Calculated properties

[SCAN] AlB2PAs2 in Imm2, (100) facet, film thickness 7.0 Å: E_vac − E_CBM = 4.85 eV